First-principles data

Formula & Space group & Case & Method & Remark & Result \\
\hline
AlTi & P-6m2 & - & r2SCAN meta-GGA & - & electronic density of states near the Fermi level (within about 0.2 eV) 1.178 states/eV per atom; average Fermi velocity 3.124 10⁵ m/s \\
CuNiSrSi & P6$_{3}$mc & - & revTPSS & - & electronic density of states near the Fermi level (within about 0.2 eV) 0.463 states/eV per atom \\
Sr6AlFeO2 & Fm-3m & -1.5% uniaxial strain along [111] & PBEsol+SOC & - & electronic density of states near the Fermi level (within about 0.2 eV) 1.089 states/eV per atom; largest local magnetic moment (spin contribution) 2.723 Bohr magnetons; maximum absolute m$_{orb}$ over all atomic sites 0.184 Bohr magnetons \\
Zr2Nb2VN5 & P3m1 & - & rSCAN & - & electronic density of states near the Fermi level (within about 0.2 eV) 0.352 states/eV per atom \\
Sn$_{2}$NiAuPd & P3m1 & +1% biaxial strain in the (10-10) plane & SCAN & - & electronic density of states near the Fermi level (within about 0.2 eV) 0.373 states/eV per atom \\
Pt$_{4}$HfYGe$_{2}$ & P-6m2 & - & sX-LDA & - & electronic density of states near the Fermi level (within about 0.2 eV) 0.232 states/eV per atom \\
WC-type RuB & - & -2% biaxial strain in the (10-10) plane & WC & - & electronic density of states near the Fermi level (within about 0.2 eV) 0.301 states/eV per atom; average Fermi velocity 6.344 10⁵ m/s \\
RhRuLa & Imma & - & HSE06 hybrid DFT & - & electronic density of states near the Fermi level (within about 0.2 eV) 0.492 states/eV per atom \\
SnPdRh$_{2}$ & I4/mmm & - & HSE06 hybrid DFT & - & electronic density of states near the Fermi level (within about 0.2 eV) 0.873 states/eV per atom; average Fermi velocity 4.147 10⁵ m/s \\
SnNbTiC & P-6m2 & - & DFT (PBEsol) & - & electronic density of states near the Fermi level (within about 0.2 eV) 0.581 states/eV per atom; shear modulus (VRH average) 88.01 GPa; E$_{Hill}$ 224.4 GPa; elastic stiffness constant C$_{11}$ 264.1 GPa; elastic stiffness constant C$_{12}$ 117.0 GPa; elastic stiffness constant C$_{13}$ 112.2 GPa \\
Zn$_{2}$Au$_{2}$MgSr & P-3m1 & - & DFT (PBEsol) & - & electronic density of states near the Fermi level (within about 0.2 eV) 0.401 states/eV per atom; shear modulus (VRH average) 27.65 GPa; E$_{Hill}$ 72.74 GPa; elastic stiffness constant C$_{11}$ 136.8 GPa; elastic stiffness constant C$_{12}$ 65.94 GPa; elastic stiffness constant C$_{13}$ 37.05 GPa \\
Ta$_{2}$Hf$_{2}$CN$_{3}$ & P4mm & on the lattice of Hf2Zr2CN3 & vdW-DF3-opt2 & - & electronic density of states near the Fermi level (within about 0.2 eV) 0.353 states/eV per atom \\
WVS₃Se & P3m1 & (0001) plane strained biaxially by +0.5% & DFT-LDA & - & electronic density of states near the Fermi level (within about 0.2 eV) 0.428 states/eV per atom; spin polarization ratio near the Fermi energy -33.45 %; largest local magnetic moment (spin contribution) 0.508 Bohr magnetons \\
AgPtCd$_{2}$ & P4/mmm & - & rev-vdW-DF2 & - & electronic density of states near the Fermi level (within about 0.2 eV) 0.337 states/eV per atom \\
TaTi2SiC4 & P3m1 & - & WC & - & electronic density of states near the Fermi level (within about 0.2 eV) 0.287 states/eV per atom \\
InCuSi$_{2}$O$_{6}$ & R32 & - & r2SCAN meta-GGA & - & electronic density of states near the Fermi level (within about 0.2 eV) 0.369 states/eV per atom \\
SnGe$_{2}$Si$_{5}$ & P3m1 & - & DFT-LDA & - & electronic density of states near the Fermi level (within about 0.2 eV) 0.116 states/eV per atom \\
B2 FeSi & - & +2% biaxial strain in the (110) plane & r2SCAN meta-GGA & doubtful: the average over energy may be far from the value at the Fermi level itself, and can even change the other way & electronic density of states near the Fermi level (within about 0.2 eV) 0.310 states/eV per atom \\
Cu$_{2}$Ta & P6$_{3}$/mmc & - & r2SCAN+SOC & - & electronic density of states near the Fermi level (within about 0.2 eV) 0.647 states/eV per atom \\
GaZn$_{2}$AlSr & Imm2 & - & SOGGA11 & - & electronic density of states near the Fermi level (within about 0.2 eV) 0.355 states/eV per atom \\
Sn$_{2}$Sc & Cmcm & - & HSE06 hybrid DFT & - & electronic density of states near the Fermi level (within about 0.2 eV) 0.385 states/eV per atom \\
Ti$_{2}$SnSe$_{6}$ & R-3 & - & DFT (PBEsol) & - & electronic density of states near the Fermi level (within about 0.2 eV) 0.376 states/eV per atom \\
Ni$_{2}$Ag$_{4}$Ti$_{2}$B & I4/mmm & - & DFT (PBEsol) & - & electronic density of states near the Fermi level (within about 0.2 eV) 1.139 states/eV per atom; spin polarization ratio near the Fermi energy 39.70 %; largest local magnetic moment (spin contribution) 1.114 Bohr magnetons \\
Pd$_{3}$TeS$_{2}$Se$_{3}$ & P3m1 & - & MGGAC & - & electronic density of states near the Fermi level (within about 0.2 eV) 0.363 states/eV per atom \\
Ni$_{4}$Pt & I4/m & -4.5% uniaxial strain along [110] & BLYP & - & electronic density of states near the Fermi level (within about 0.2 eV) 1.461 states/eV per atom; spin polarization ratio near the Fermi energy -71.36 %; largest local magnetic moment (spin contribution) 0.636 Bohr magnetons \\
TiTe & P-6m2 & - & DFT-LDA & - & electronic density of states near the Fermi level (within about 0.2 eV) 0.288 states/eV per atom; average Fermi velocity 1.969 10⁵ m/s \\
SnAu$_{4}$Lu & P6/mmm & - & DFT-LDA & - & electronic density of states near the Fermi level (within about 0.2 eV) 0.418 states/eV per atom \\
HfFe$_{4}$Si$_{3}$ & P4/mmm & - & WC+SOC & doubtful: the average over energy may be far from the value at the Fermi level itself, and can even change the other way & electronic density of states near the Fermi level (within about 0.2 eV) 0.351 states/eV per atom \\
CuCeOTe & P4/nmm & - & DFT (PBEsol) & - & electronic density of states near the Fermi level (within about 0.2 eV) 1.621 states/eV per atom; spin polarization ratio near the Fermi energy 98.57 %; largest local magnetic moment (spin contribution) 0.826 Bohr magnetons \\
Ni$_{3}$B & R-3c & on the lattice of Ni3C & WC & - & electronic density of states near the Fermi level (within about 0.2 eV) 0.456 states/eV per atom \\
Ir & I4/mmm & - & HSE06 hybrid DFT & - & electronic density of states near the Fermi level (within about 0.2 eV) 0.686 states/eV per atom; average Fermi velocity 10.34 10⁵ m/s \\
fluorite-type PtGa2 & Fm-3m & +2% uniaxial strain along [001] & HSE06 hybrid DFT & - & electronic density of states near the Fermi level (within about 0.2 eV) 0.319 states/eV per atom; average Fermi velocity 12.63 10⁵ m/s; strain energy per atom 1.410 meV atom⁻¹; uniaxial stress (tension positive) 1.060 GPa \\